Within rev-vdW-DF2, the reaction SiH3Cl* → SiH3* + Cl* on Si-terminated Mo3Si(110) precovered with 8.9 Cl per nm² (1.35 nm² cell) (remark: this method missed its lab check on clean surfaces' barriers; the layer rearranges into a higher form than its reference, and a lower one may exist; the saddle has no imaginary mode on a rigid slab; DFT didn't follow the whole path) is found to have a reverse activation barrier from the separately adsorbed products of 0.93 eV.

SiH3Cl* → SiH2Cl* + H* on Co-precovered, Si-terminated CoSi2(111) (5.4 Co/nm²) (1.12 nm² cell) was studied in rev-vdW-DF2 (remark: this method missed its lab check on clean surfaces' barriers; DFT didn't follow the whole path), where its reverse activation barrier from the separately adsorbed products equals 0.36 eV and its energy of the transition state relative to the gas-phase reactant equals -2.34 eV.